Within r2SCAN meta-GGA, monoclinic BiRuSb (010) (No. 14) (6.8 Å slab) is found to have an electron affinity (EA) of 4.54 eV.
trigonal Ge2Pt2Zn (11-20) (No. 164) (8.6 Å slab) was studied in HSE06 hybrid DFT, where its DOS within ~0.2 eV of E_F equals 0.218 states/eV per atom.
Within vdW-DF, orthorhombic RuSe3Y4 (No. 65) is found to have a DOS within ~0.4 eV of E_F of 0.539 states/eV per atom.
monoclinic Cl4O2Pd3Pt (No. 12) was studied in r2SCAN meta-GGA, where its average distance between Pd and its 2 nearest neighbours equals 2.023 Å and its average distance between Pt and its 2 nearest neighbours equals 2.017 Å.
A neutral hafnium vacancy defect in trigonal Ga3Hf3Ta2 (No. 162) (48-atom simulation cell) was studied in TM, where its DOS within ~0.4 eV of E_F equals 0.648 states/eV per atom.
Within HSEsol, orthorhombic As2Ca2Cd (010) (No. 36) (16.2 Å slab) is found to have a VBM depth below vacuum of 3.64 eV.
Within MACE-MPA-0 (machine-learned potential), cubic KNa2Sb (110) (No. 225) (13.6 Å slab) is found to have a specific surface energy of 0.33 J/m2.
A neutral gallium vacancy defect (site 1 of 4) in rhombohedral Al4AsGa4P7 (No. 160) (48-atom simulation cell, with respect to the elemental phases) was studied in r2SCAN-L (remark: doubtful: it includes the strain energy of another functional's geometry), where its ΔE_f equals 4.50 eV.
The (100) surface of RhNiCu2 (I-4m2) (3.6 Å film) was studied in DFT-LDA (remark: doubtful: it includes the strain energy of another functional's geometry), where its specific surface energy equals 2.52 J/m2.
Within HSE06 hybrid DFT, vanadium on the niobium site (site 1 of 4) in monoclinic As3Nb4P3Ta2 (No. 8) (1 in every 12 substituted) is found to have a ΔE_sub of 0.71 eV.
orthorhombic Ag2CCa4N (No. 38) was studied in PET-MAD-S 1.6 (machine-learned potential), where its bulk modulus K equals 48 GPa.
Within DFT-LDA, orthorhombic ordered ZrS1.5Se0.5 (No. 31) (remark: doubtful: it includes the strain energy of another functional's geometry) is found to have an enthalpy of formation of -1.58 eV atom⁻¹.
N substituting for C (site 5 of 6) in HfTa2Nb3C6 (P3m1) (1 in 24) was studied in r2SCAN meta-GGA, where its DOS within ~0.4 eV of E_F equals 0.293 states/eV per atom.
Within r2SCAN meta-GGA, TiV3Ru2Si4 (Amm2) is found to have an average distance between V and its 15 nearest neighbours of 2.850 Å.
The (001) surface of La3PSe2 (Immm) (19.2 Å film) was studied in HSE06 hybrid DFT (remark: doubtful: it includes the strain energy of another functional's geometry), where its specific surface energy equals 0.72 J/m2.
Within GGA-PBEsol, Sr2Mn2SnO8 (C2/m) (remark: doubtful) is found to have an electron band mass of 1.93 m_0.
Within r2SCAN meta-GGA, tetragonal CoPdSi (No. 129) is found to have a DOS within ~0.4 eV of E_F of 0.790 states/eV per atom.
hexagonal N3RuTa2 (10-10) (No. 189) (13.3 Å slab) was studied in GGA-PBEsol, where its work function equals 4.74 eV.
Within HSE06 hybrid DFT, tetragonal Al2SiTe (110) (No. 122) (18.9 Å slab) is found to have an electron affinity (EA) of 4.19 eV.
Within GGA-PBEsol, the (110) surface of ScZrRu2 (Fm-3m) (6.8 Å film) is found to have a DOS within ~0.2 eV of E_F of 1.084 states/eV per atom.
hexagonal GeNb3Si2Ti3 (10-10) (No. 189) (17.7 Å slab) was studied in rev-vdW-DF2, where its work function equals 4.33 eV.
Co4Ga3Al (P4/mmm) was studied in HSE06 hybrid DFT, where its theoretical E_gap equals 0.00 eV.
Sc6FeRu8Sn3 (P-31m) (far pair) was studied in HISS, where its DOS within ~0.4 eV of E_F equals 0.353 states/eV per atom, its spin polarisation in the vicinity of the Fermi level equals -4.71 %, its total spin moment per cell equals 5.337 Bohr magnetons and its largest local magnetic moment (spin contribution) equals 3.313 Bohr magnetons.
Nitrogen on the oxygen site (next to 2 V) in melilite-type CoK2O7V2 (1 in every 14 substituted) was studied in r2SCAN meta-GGA, where its unit-cell edge length a equals 8.376 Å, its c-axis length equals 5.607 Å, its ⟨d_NN⟩ (dopant site, 2-fold coordination) equals 1.764 Å and its change in cell volume per atom equals -0.481 %.
Within HSE06 hybrid DFT, a (10-11)-oriented film of Mo2O3 (molybdenum sesquioxide) (thickness of about 10 Å, with substitution of the outermost O by S) is found to have a theoretical E_gap of 0.00 eV.
A neutral lanthanum-on-silver antisite (4-fold site) in tetragonal Ag3InLa2Zn4 (No. 115) (30-atom simulation cell) was studied in vdW-DF, where its DOS within ~0.4 eV of E_F equals 0.684 states/eV per atom.
Within GGA-PBEsol, Rh substituting for Cu in Cu2CdSiS4 (Pmn21) (1 in 8) is found to have a total spin moment per cell of 2 Bohr magnetons and a largest local magnetic moment (spin contribution) of 0.952 Bohr magnetons.
Within DFT-LDA, orthorhombic PdTa3V2 (No. 65) (remark: doubtful: it includes the strain energy of another functional's geometry) is found to have a mixing energy relative to V5Pd and Ta5Pd in the Cmmm structure of 11.74 meV atom⁻¹.
Within HSE06 hybrid DFT, orthorhombic AsGaIn4P4 (No. 44) (remark: doubtful: it includes the strain energy of another functional's geometry) is found to have an enthalpy of formation of -0.35 eV atom⁻¹.
Within TASK, triclinic Co2B2O5 (cobalt pyroborate) (No. 2) is found to have a largest local magnetic moment (spin contribution) of 2.746 Bohr magnetons.
Y substituting for Ba (site 1 of 2) in BaTiO3 (C2221) (1 in 6) was studied in r2SCAN meta-GGA, where its ΔE_sub equals 0.14 eV.
Within HSE06 hybrid DFT, a neutral hafnium-on-aluminum antisite (site 2 of 2) in orthorhombic Al3Au2Hf2RhZr (No. 38) (36-atom simulation cell, with respect to the elemental phases) (remark: doubtful: it includes the strain energy of another functional's geometry) is found to have a ΔE_f of 1.43 eV.